Computed values

Calculations on an In atom (bonded to 4 O and 1 H; to 5 O without the defect; 2.05 Å from the defect) at an O vacancy holding two H (charge 0; as two H on metals; the missing O was bonded to 2 In and 1 Zn; nearest metals Zn at 1.9 Å, In at 2.2 Å, In at 2.4 Å, Zn at 3.2 Å and In at 3.4 Å) in non-crystalline In-Zn oxide of metal composition In:Zn = 5:1 with LAK on r²SCAN geometries (remark: such values missed their lab check, which had only other elements; a learned potential made the glass; the structure isn't a minimum in HSE06) yield a ¹¹⁵In quadrupole coupling C_Q (eQV_zz/h) of -223 MHz.
With LAK on r²SCAN geometries, we obtain for an In atom (bonded to 5 O; 3.45 Å from the defect) (the lower in coupling of 2 such) at an O vacancy with one H 3.7 Å away (charge -1; as H on metal; the missing O was bonded to 2 In and 1 Ga; the metals nearest to the vacant site are In at 2.0 Å, In at 2.0 Å, In at 3.4 Å, In at 3.4 Å and In at 3.5 Å) in non-crystalline In-Ga oxide of metal composition In:Ga = 3:1 (remark: such values missed their lab check, which had only other elements; a learned potential made the glass; metals trap two of the electrons, and in HSE06 such forms are almost never as stable as charge +1; the sign means little, as η is near 1) a ¹¹⁵In quadrupole coupling C_Q (eQV_zz/h) of 189 MHz.
With HSE06 on r²SCAN geometries, we obtain for an In atom (bonded to 4 O and 1 H; to 5 O without the defect; 2.09 Å from the defect) at an O vacancy holding one H (charge +1; as H on metal; the missing O was bonded to 3 In and 1 Zn; nearest metals In at 2.0 Å, In at 2.3 Å, Zn at 2.6 Å, In at 2.7 Å and In at 3.6 Å) in amorphous In-Zn oxide (In:Zn = 1:3) (remark: such values missed their lab check, which had only other elements; a learned potential made the glass) a ¹¹⁵In quadrupole coupling C_Q (eQV_zz/h) of 396 MHz.
With HSE06 on r²SCAN geometries, we obtain for an In atom (bonded to 5 O; to 4 O without the defect; 3.72 Å from the defect) at an O vacancy (charge +2; the missing O was bonded to 2 In and 1 Ga; nearest metals In at 2.0 Å, Ga at 2.1 Å, In at 2.7 Å, Zn at 3.1 Å and Ga at 3.1 Å) in amorphous 4:1:1 indium-gallium-zinc oxide (remark: such values missed their lab check, which had only other elements; a learned potential made the glass) a ¹¹⁵In quadrupole coupling C_Q (eQV_zz/h) of -253 MHz.